* In2SeS in P-3m1, sheet, 2 layers: PBE0 electron affinity 4.20 eV
* TlI, (110) film, about 15 Å thick, with In for the outermost Tl: r²SCAN electron affinity 3.99 eV
* alpha-PbO2-type SnO2 in Pbcn, (001) surface, 5.3 Å film: r²SCAN electron affinity 6.47 eV; vs measured: SnO2 (P42/mnm): electron affinity 5 eV
* InGaSe2 in P63mc, No. 186, ultrathin sheet, 1-layer-thick film: optB88-vdW (remark: doubtful) electron affinity 4.49 eV
* iron arsenide sulfide(010) surface in P21/c, No. 14, t_film = 14.0 Å: GGA-PBE (remark: doubtful) electron affinity 4.66 eV
* HfSSe in P3m1, sheet, 1 layer: r²SCAN (remark: doubtful) electron affinity 4.95 eV
* aluminium arsenide(110) surface, t_film = 18.2 Å: GGA-PBEsol electron affinity 4.50 eV; vs measured: AlAs (zincblende, F-43m): electron affinity 3.5 eV (298 K)
* SiGeO4 in Cmmm, (100) surface, 9.2 Å film: GGA-PBEsol electron affinity 5.65 eV
* 3R-molybdenum(IV) selenide in R3m, No. 160, ultrathin sheet, 3L: rev-vdW-DF2 (remark: doubtful) electron affinity 4.19 eV
* Hf3S4Se2 in C2/m, sheet, 1 layer: PBE+D3(BJ) electron affinity 5.06 eV
* Hf2ZrTiN4Br4 in Fmm2, No. 42, ultrathin sheet, 1-layer-thick film: r2SCAN+D3(BJ) (remark: doubtful) electron affinity 4.89 eV
* Al2SeS in R3m, No. 160, ultrathin sheet, 2L: optB88-vdW (remark: doubtful) electron affinity 4.20 eV
* orthorhombic indium(II) sulfide(001) surface, t_film = 5.9 Å: GGA-PBE electron affinity 4.50 eV
* Sr3GaN3(0001) surface in P63/m, No. 176, t_film = 13.4 Å: HSE06@PBE electron affinity 2.59 eV
* HfSiC2(11-20) surface in R3m, No. 160, t_film = 6.6 Å: r²SCAN electron affinity 2.79 eV
* delafossite CuInO2 in R-3m, (11-20) surface, 8.4 Å film: GGA-PBE electron affinity 4.40 eV